formula  symmetry  case  method  specific surface energy [J m⁻²]
Sc$_3$KTe$_4$ (0001)  R$\bar{3}$m, no. 166  -  r2SCAN  0.4
CuRb$_3$O$_2$F$_2$ (001)  Pmma, no. 51  -  r²SCAN+rVV10  0.2
Al$_2$Ca$_5$Sb$_6$ (110)  Pbam, no. 55  -  r2SCAN  0.6
AlPd$_2$ (111)  Fm$\bar{3}$m, no. 225  -  PBEsol  1.5
LaY3Rh3PtSbTe3  P63mc  (11-20) surface  r²SCAN+rVV10  1.2
Ag$_2$Li$_3$F$_4$ (01$\bar{1}$2)  P$\bar{3}$m1, no. 164  -  r2SCAN  0.6
Zr4BeB7  P-6m2  (10-11) surface  r2SCAN  3.4
cadmium tin diphosphide chalcopyrite (116)  -  -  r2SCAN  0.7
Si$_{11}$As$_4$ (10$\bar{1}$3)  P$\bar{3}$m1, no. 164  -  r2SCAN  1.2
LaMg3  Fm-3m  (210) surface  r2SCAN  1.0
Ga$_2$ZnHf (101)  P4/mmm, no. 123  -  PBEsol  1.6
chromium diboride (10$\bar{1}$0)  P6$_3$/mmc, no. 194  -  r2SCAN  3.2